Calculated properties

PET-OMat-S (machine-learned potential) gives trigonal Hf1 N2 W1 [P3m1] a shear modulus (Hill average) of 34.78 GPa, a Young's modulus (Hill average) of 98.82 GPa, an elastic constant C11 of 228.4 GPa, an elastic constant C12 of 159.2 GPa, an elastic constant C13 of 199.8 GPa and an elastic constant C33 of 415.9 GPa.